First-principles data

the gas-phase dissociative electron attachment e⁻ + Zr(CH2Ph)Cl3 → Zr(CH2Ph)Cl2⁻ (rearranged) + Cl | B2GP-PLYP-D3(BJ)//ωB97X-D3(BJ) (remark: not checked against measurements) | thermodynamic threshold energy at 0 K 2.88 eV
gaseous CCl3Br, name: bromotrichloromethane | B2GP-PLYP-D3(BJ)//ωB97X-D3(BJ) | vertical IP 10.86 eV
TiAl (P4/mmm), free-standing 0.76 nm diameter [110] nanowire, indices of the four-atom cell, 8 atoms per repeat, as Al4Ti4, 300 K, current along the wire | PBEsol on rescaled r²SCAN geometries (remark: not checked against measurements) | G_ball 4.95 G₀ | area-normalized ballistic conductance 0.849 ×10¹⁵ S/m² | ballistic G/A as a fraction of the bulk value 0.957 | (σ/τ)/(σ/τ)_bulk at equal constant τ 0.728 | ratio of majority-spin to total ballistic conductance 53 %
a-InGaO (In:Ga = 1:5), O atom (bonded to 3 Ga; 3.45 Å from the defect) at interstitial H (charge -1; as H on metal; nearest metals Ga at 1.6 Å, Ga at 2.6 Å, Ga at 3.1 Å, Ga at 3.2 Å and Ga at 3.3 Å) | DFT-r2SCAN (remark: not checked against measurements; a learned potential made the glass; usually not the lowest form at this charge; without the cell's charged background, about 0.2 eV higher per unit of positive charge; with the core hole its sign may differ) | O 1s BE shift (initial state only) vs. mean O BE of the defect-free film 0.32 eV | O 1s binding energy shift in the initial-state approximation, relative to the same atom without the defect 0.42 eV
the gas-phase dissociative ionization e⁻ + Hf(CH2Ph)Cl3 → HfCl3⁺ + CH2Ph + 2 e⁻ | B2GP-PLYP-D3(BJ)//ωB97X-D3(BJ) (remark: not checked against measurements; spin-contaminated) | thermodynamic threshold energy at 0 K 11.03 eV
amorphous In-Ga-Zn-O (In:Ga:Zn = 2:2:1), O atom (bonded to 2 In, 1 Ga and 1 Zn; 3.43 Å from the defect) at interstitial H (charge +1; as a hydroxyl; nearest metals Ga at 2.4 Å, In at 2.5 Å, Zn at 2.8 Å, Ga at 2.9 Å and In at 3.4 Å) | HSE06 on r²SCAN geometries (remark: such values missed their lab check; a learned potential made the glass) | C_Q(¹⁷O) 3.16 MHz
gas-phase reaction Al(N(CH3)2)(C2H5)2 → AlH(N(CH3)2)(C2H5) + C2H4 | CCSD(T)//PBE0-D3(BJ) (remark: the same calculation in ωB97M-V missed its lab check) | ΔH_298K of reaction 112.0 kJ mol⁻¹
breakup of the free SrF⁺ molecular ion into atomic strontium and F⁺ | ωB97M-V//ωB97X-D3(BJ) (remark: not checked against measurements) | 0 K dissociation energy 17.53 eV
gas-phase reaction TiCp(NMe2)3 + HF → TiF(NMe2)3 + CpH | CCSD(T)//PBE0-D3(BJ) (remark: not checked against measurements; the barrier from the reactants' complex may be much higher) | one-step activation enthalpy at 298 K relative to the separated reactants 55.3 kJ mol⁻¹
(2×1) Si(100) with one chlorine atom chemisorbed on each atom of the surface dimers, etch step (*Ge)(*Si)(*SiCl)SiCl + HCl(g) → (*Ge)(*SiCl)SiCl2 + *SiH (HCl breaking the Si-Si back bond; Ge in place of one of the site's Si neighbours), supercell cross-section 1.18 nm² | transition-state theory on r²SCAN+rVV10 (remark: this method missed its lab check on barriers; a higher saddle may lie on the way) | log10 of the elementary-step rate per free surface site in s⁻¹ from the gas at p = 1 Torr and T = 25 °C -22.2 | log10 of the elementary-step rate per free surface site in s⁻¹ from the gas at p = 1 Torr and T = 250 °C -11.5 | log10 of the elementary-step rate per free surface site in s⁻¹ from the gas at p = 1 Torr and T = 600 °C -5.6 | decadic logarithm of the barrier-crossing rate constant in s⁻¹ from the adsorbed state at 25 °C -16.6 | decadic logarithm of the barrier-crossing rate constant in s⁻¹ from the adsorbed state at 250 °C -5.0
surface reaction Ti(NH₃)I₃_ads → Ti(NH₃)I₂_ads + I_ads on TiN(100), N/Ti termination | r²SCAN+rVV10//rev-vdW-DF2 (remark: this method puts whole depositions too far uphill) | energy change of the surface reaction, each species adsorbed on its own 0.63 eV
P on Sb's site in free-standing monolayer antimonene (buckled honeycomb) | DFT-HSE06 | ground-state charge for electron chemical potential at midgap 0.00 e | only stable charge state q 0.00 e
one added water molecule (whole or as two hydroxyls) in amorphous InGaZnO4 (cooled at 270 K/ps), at a site beside a void where it rests at charge 0 as two hydroxyls, with O bonded to Ga at 1.91 Å, In at 2.22 Å, Zn at 2.35 Å, and O bonded to Zn at 2.00 Å, Zn at 2.06 Å, In at 2.25 Å | DFT-HSE06 (remark: a learned potential made the glass; not checked against measurements, and a related check on crystals missed; one site in one model; includes a lasting rearrangement of the glass) | energy of the dissociated state (two OH groups) relative to the molecular state -1.05 eV
amorphous Al₂O₃ with 7.2 OH/nm², ethanol adsorbed, A = 1.11 nm², P = 10 Pa | transition-state theory on r²SCAN+rVV10 (remark: not checked against measurements; one patch of a glass that a learned potential made; the slab has a lower form) | log10(θ) at adsorption-desorption equilibrium for the intact molecule, 250 °C, reactions ignored -2.6
reaction Al(CH3CH(CH2)CH3)2(CH3O)* → Al(CH3CH(CH2)CH3)(CH3O)* + CH3CH(CH2)CH3* on Al-terminated Al3Ta(110) | harmonic transition-state theory on optB88-vdW//rev-vdW-DF2 (remark: the same calculation in rev-vdW-DF2 missed its lab check on barriers; the path may not begin at the reactant's pose) | log10(k_rev/s⁻¹) at 300 °C, per site at unit coverages 11.3 | common logarithm of the reaction probability per molecule striking the surface from the gas at 300 °C 0.0
low-k organosilicate glass (SiCOH) with a 1:1 CH3:Si ratio (Si₂₂C₂₂O₃₃H₆₆ supercell), reaction Si-O + HBr → Si-Br + H-O of one molecule with one Si-O bond, at one 1.64 Å bond picked for a low transition state, with the attacked Si bonded to O at 1.61, O at 1.64, O at 1.64 and C at 1.84 Å, and the leaving O to 2 Si at an angle of 127° to the bond | r²SCAN+rVV10 (remark: the glass is a bond-switching model; rough, as the saddle's unstable mode wasn't resolved) | ΔE_ZPE at the TS (vs. free gas + empty glass) 0.13 eV
polar orthorhombic (Pca21) HfO2 with Sr on 3.12% of the cation sites and compensating vacancies on 1.56% of the O sites, (111) film at +3% biaxial strain, one quasi-random Hf31SrO63 cell | r²SCAN+rVV10 | cell volume per cation 34.50 Å³ | mean polar shift of the anions from ideal fluorite positions 0.241 Å | σ∥ (mean in-plane stress, tensile positive) 8.7 GPa
gas-phase dissociative ionization e⁻ + GaMe2(NiPr2) → GaMe(NiPr2) + CH3⁺ + 2 e⁻ | PBE0-D3(BJ)//ωB97X-D3(BJ) (remark: not checked against measurements) | thermodynamic threshold energy at 0 K 13.16 eV
gas-phase dissociative electron attachment e⁻ + tBu-amd → (CH3)2CNC(CH3)NC(CH3)3⁻ + CH3, parent molecule: the neutral radical of the N,N'-di-tert-butylacetamidinato ligand | B2GP-PLYP-D3(BJ)//ωB97X-D3(BJ) (remark: not checked against measurements) | thermodynamic threshold energy at 0 K 0.80 eV
hexagonal osmium (P6₃/mmc, No. 194), ruthenium diffusion via vacancies, replacing osmium, with an osmium-site vacancy as its partner | DFT-r2SCAN (remark: this method missed its lab check on differences between solutes) | intrinsic diffusion activation energy (equilibrium vacancies) 6.45 eV | Ea for diffusion at constant cv 3.18 eV
MoSi2 (I4/mmm), off-center S on Mo's site | RPBE (remark: not checked against measurements) | E_f − E_f,min for S sites, Mo-rich limit bounded by zero native defect formation energy 6.98 eV | E_f − E_f,min for S sites, Si-rich limit bounded by zero native defect formation energy 0.00 eV | formation energy relative to the most stable S site, at the midpoint of the chemical potential range 2.96 eV
C₂H₂ on Si-terminated CoSi₂(111) | r²SCAN+rVV10//rev-vdW-DF2 (remark: the same calculation in rev-vdW-DF2 missed its lab check on binding energies) | ΔG_ads (harmonic approximation, 200 °C, 10 Pa) -1.52 eV | ΔG_ads (harmonic approximation, 300 °C, 10 Pa) -1.25 eV | ΔG_ads (harmonic approximation, 400 °C, 10 Pa) -0.99 eV
freestanding (001)-oriented HfO₂ thin film 6 cation layers thick, cut from the ferroelectric orthorhombic Pca2_1 phase, bulk polarization along c, both surfaces with 1 NH₃ adsorbed apiece per 26 Å² cell, surface polarity assigned as cleaved | HSE06 on r²SCAN+rVV10 geometries (remark: not checked against measurements; the film left that phase as it relaxed, and what it became depends on the search; sensitive to the arrangement of H) | vacuum level of the positively polarized surface relative to the negatively polarized surface 0.00 eV
formation of SiH₃* and hfac* from SiH₃OC(CF₃)(CHC(CF₃)(O))* on the (111) facet of Cu, hfac: hexafluoroacetylacetonate | harmonic transition-state theory on rev-vdW-DF2 (remark: this method missed its lab check on barriers; it probably has a faster way to split) | base-10 logarithm of the forward reaction rate constant in s⁻¹ at 200 °C 7.7 | base-10 logarithm of the forward reaction rate constant in s⁻¹ at 300 °C 8.6 | base-10 logarithm of the forward reaction rate constant in s⁻¹ at 400 °C 9.2 | log10(k_rev/s⁻¹) at 300 °C, per site at unit coverages 8.0 | common logarithm of the reaction probability per molecule striking the surface from the gas at 300 °C -3.3